GW (G₀W₀@PBE) run on rhombohedral As3 Cd1 Cs1 O6 [R3] finished: theoretical lowest direct bandgap = 4.367 eV